Computed values

W2GaC (space group No. 194), at 1.5 gigapascals by PBEsol -> min. optical phonon freq. at Γ (imag. as negative) 60.54 cm-1